Calculated properties

crystal  theory  remark  result
amorphous Si60H23B17 at 2.152 g/cm³  r2SCAN+rVV10  a learned potential made the glass  E-modulus 100.362 GPa; average coordination number 4.294; average nearest-neighbor bond length 2.217 Å; energy of formation 0.237 eV atom⁻¹; pressure (−Tr(σ)/3) 1.127 GPa
melt-quenched amorphous Si0.417C0.583:H (40 at.% H, mass density 1.573 g cm⁻³)  r2SCAN+rVV10  a learned potential made the glass  E-modulus 63.583 GPa; average nearest-neighbor bond length 1.883 Å; energy of formation 0.004 eV atom⁻¹; pressure (−Tr(σ)/3) -2.313 GPa
melt-quenched amorphous Si:H (31 at.% H, mass density 1.891 g cm⁻³)  r2SCAN+rVV10  a learned potential made the glass  E-modulus 62.214 GPa; average coordination number 3.981; average nearest-neighbor bond length 2.357 Å; energy of formation 0.205 eV atom⁻¹; pressure (−Tr(σ)/3) -0.312 GPa
melt-quenched amorphous Si0.114B0.886:H (12 at.% H, mass density 1.685 g cm⁻³)  r2SCAN+rVV10  a learned potential made the glass  E-modulus 110.448 GPa; average coordination number 5.517; average nearest-neighbor bond length 1.839 Å; energy of formation 0.267 eV atom⁻¹; pressure (−Tr(σ)/3) -3.262 GPa
a-Si43C36H21 (mass density 2.448 g cm⁻³)  r2SCAN+rVV10  a learned potential made the glass  E-modulus 184.625 GPa; average nearest-neighbor bond length 1.926 Å; energy of formation 0.112 eV atom⁻¹; pressure (−Tr(σ)/3) -3.667 GPa
amorphous Si80H15C5 at 2.215 g/cm³  r2SCAN+rVV10  a learned potential made the glass  E-modulus 99.744 GPa; average coordination number 3.984; average nearest-neighbor bond length 2.312 Å; energy of formation 0.234 eV atom⁻¹; pressure (−Tr(σ)/3) 1.334 GPa
melt-quenched amorphous Si:H (7 at.% H, mass density 2.280 g cm⁻³)  r2SCAN+rVV10  a learned potential made the glass  E-modulus 111.418 GPa; average nearest-neighbor bond length 2.353 Å; energy of formation 0.252 eV atom⁻¹; pressure (−Tr(σ)/3) 0.635 GPa
melt-quenched amorphous Si0.671N0.329:H (15 at.% H, mass density 2.643 g cm⁻³)  r2SCAN+rVV10  a learned potential made the glass  E-modulus 159.406 GPa; average coordination number 3.682; average nearest-neighbor bond length 2.003 Å; energy of formation -0.369 eV atom⁻¹; pressure (−Tr(σ)/3) 3.890 GPa
melt-quenched amorphous Si0.296C0.568N0.136:H (19 at.% H, mass density 2.777 g cm⁻³)  r2SCAN+rVV10  a learned potential made the glass  E-modulus 272.313 GPa; average coordination number 3.662; average nearest-neighbor bond length 1.720 Å; energy of formation 0.053 eV atom⁻¹; pressure (−Tr(σ)/3) 9.581 GPa
amorphous B53C40Si7 at 2.475 g/cm³  r2SCAN+rVV10  a learned potential made the glass  E-modulus 306.668 GPa; average nearest-neighbor bond length 1.686 Å; energy of formation 0.236 eV atom⁻¹; pressure (−Tr(σ)/3) -1.126 GPa
melt-quenched amorphous SiB1.125C9.75N0.625 (mass density 3.133 g cm⁻³)  r2SCAN+rVV10  a learned potential made the glass  E-modulus 556.926 GPa; average coordination number 3.803; average nearest-neighbor bond length 1.601 Å; energy of formation 0.466 eV atom⁻¹; pressure (−Tr(σ)/3) 11.364 GPa
amorphous C94Si6 at 2.103 g/cm³  r2SCAN+rVV10  a learned potential made the glass  E-modulus 219.919 GPa; average coordination number 3.084; average nearest-neighbor bond length 1.506 Å; energy of formation 0.600 eV atom⁻¹; pressure (−Tr(σ)/3) -3.411 GPa
amorphous Si36C26N26H12 at 2.905 g/cm³  r2SCAN+rVV10  a learned potential made the glass  E-modulus 279.113 GPa; average coordination number 3.674; average nearest-neighbor bond length 1.787 Å; energy of formation -0.373 eV atom⁻¹; pressure (−Tr(σ)/3) 1.795 GPa
melt-quenched amorphous SiC5.667 (mass density 2.106 g cm⁻³)  r2SCAN+rVV10  a learned potential made the glass  E-modulus 183.631 GPa; average coordination number 3.208; average nearest-neighbor bond length 1.608 Å; energy of formation 0.574 eV atom⁻¹; pressure (−Tr(σ)/3) -3.664 GPa
melt-quenched amorphous SiC2N (mass density 3.256 g cm⁻³)  r2SCAN+rVV10  a learned potential made the glass  E-modulus 384.422 GPa; average coordination number 3.562; average nearest-neighbor bond length 1.651 Å; energy of formation -0.068 eV atom⁻¹; pressure (−Tr(σ)/3) 15.483 GPa
melt-quenched amorphous Si-O (7 at.% O, balance Si, mass density 2.329 g cm⁻³)  r2SCAN+rVV10  a learned potential made the glass  E-modulus 113.564 GPa; average coordination number 3.853; average nearest-neighbor bond length 2.302 Å; energy of formation -0.032 eV atom⁻¹; pressure (−Tr(σ)/3) 0.721 GPa
amorphous C58H42 at 2.461 g/cm³  r2SCAN+rVV10  a learned potential made the glass  E-modulus 373.828 GPa; average coordination number 3.718; average nearest-neighbor bond length 1.493 Å; energy of formation 0.254 eV atom⁻¹; pressure (−Tr(σ)/3) 30.556 GPa
melt-quenched amorphous Si0.759C0.241:H (21 at.% H, mass density 2.053 g cm⁻³)  r2SCAN+rVV10  a learned potential made the glass  E-modulus 94.242 GPa; average nearest-neighbor bond length 2.153 Å; energy of formation 0.214 eV atom⁻¹; pressure (−Tr(σ)/3) -2.628 GPa
melt-quenched amorphous C:H (13 at.% H, mass density 2.277 g cm⁻³)  r2SCAN+rVV10  a learned potential made the glass  E-modulus 286.913 GPa; average coordination number 3.273; average nearest-neighbor bond length 1.463 Å; energy of formation 0.446 eV atom⁻¹; pressure (−Tr(σ)/3) 2.247 GPa
amorphous Si51N38H11 at 2.671 g/cm³  r2SCAN+rVV10  a learned potential made the glass  E-modulus 179.874 GPa; average nearest-neighbor bond length 1.910 Å; energy of formation -0.602 eV atom⁻¹; pressure (−Tr(σ)/3) -0.716 GPa
melt-quenched amorphous Si0.587N0.413:H (37 at.% H, mass density 2.243 g cm⁻³)  r2SCAN+rVV10  a learned potential made the glass  E-modulus 96.330 GPa; average nearest-neighbor bond length 1.844 Å; energy of formation -0.466 eV atom⁻¹; pressure (−Tr(σ)/3) 3.806 GPa
amorphous Si58C30H6N6 at 2.078 g/cm³  r2SCAN+rVV10  a learned potential made the glass  E-modulus 111.470 GPa; average nearest-neighbor bond length 2.016 Å; energy of formation 0.186 eV atom⁻¹; pressure (−Tr(σ)/3) -4.961 GPa
melt-quenched amorphous SiC0.176 (mass density 2.412 g cm⁻³)  r2SCAN+rVV10  a learned potential made the glass  E-modulus 135.076 GPa; average nearest-neighbor bond length 2.238 Å; energy of formation 0.264 eV atom⁻¹; pressure (−Tr(σ)/3) -2.507 GPa
melt-quenched amorphous C:H (46 at.% H, mass density 2.393 g cm⁻³)  r2SCAN+rVV10  a learned potential made the glass  E-modulus 348.126 GPa; average coordination number 3.792; average nearest-neighbor bond length 1.500 Å; energy of formation 0.216 eV atom⁻¹; pressure (−Tr(σ)/3) 31.991 GPa
melt-quenched amorphous B0.443C0.557:H (30 at.% H, mass density 1.558 g cm⁻³)  r2SCAN+rVV10  a learned potential made the glass  E-modulus 96.225 GPa; average coordination number 3.730; average nearest-neighbor bond length 1.596 Å; energy of formation 0.183 eV atom⁻¹; pressure (−Tr(σ)/3) -1.665 GPa
melt-quenched amorphous Si0.833C0.077N0.09:H (22 at.% H, mass density 2.010 g cm⁻³)  r2SCAN+rVV10  a learned potential made the glass  E-modulus 81.579 GPa; average nearest-neighbor bond length 2.239 Å; energy of formation 0.071 eV atom⁻¹; pressure (−Tr(σ)/3) -0.974 GPa
melt-quenched amorphous Si0.315B0.511N0.174:H (8 at.% H, mass density 2.179 g cm⁻³)  r2SCAN+rVV10  a learned potential made the glass  E-modulus 146.098 GPa; average coordination number 4.292; average nearest-neighbor bond length 1.871 Å; energy of formation -0.089 eV atom⁻¹; pressure (−Tr(σ)/3) -2.208 GPa
amorphous B47N30H23 at 2.021 g/cm³  r2SCAN+rVV10  a learned potential made the glass  E-modulus 156.128 GPa; average coordination number 3.751; average nearest-neighbor bond length 1.559 Å; energy of formation -0.580 eV atom⁻¹; pressure (−Tr(σ)/3) 3.364 GPa
melt-quenched amorphous C:H (22 at.% H, mass density 1.914 g cm⁻³)  r2SCAN+rVV10  a learned potential made the glass  E-modulus 177.931 GPa; average coordination number 3.115; average nearest-neighbor bond length 1.440 Å; energy of formation 0.353 eV atom⁻¹; pressure (−Tr(σ)/3) -0.087 GPa
melt-quenched amorphous Si0.746N0.254:H (33 at.% H, mass density 1.855 g cm⁻³)  r2SCAN+rVV10  a learned potential made the glass  E-modulus 59.753 GPa; average nearest-neighbor bond length 2.103 Å; energy of formation -0.181 eV atom⁻¹; pressure (−Tr(σ)/3) -0.897 GPa
amorphous Si52H28N20 at 2.289 g/cm³  r2SCAN+rVV10  a learned potential made the glass  E-modulus 105.021 GPa; average nearest-neighbor bond length 2.043 Å; energy of formation -0.241 eV atom⁻¹; pressure (−Tr(σ)/3) 2.746 GPa
melt-quenched amorphous B:H (22 at.% H, mass density 1.967 g cm⁻³)  r2SCAN+rVV10  a learned potential made the glass  E-modulus 229.568 GPa; average coordination number 6.087; average nearest-neighbor bond length 1.783 Å; energy of formation 0.108 eV atom⁻¹; pressure (−Tr(σ)/3) 1.766 GPa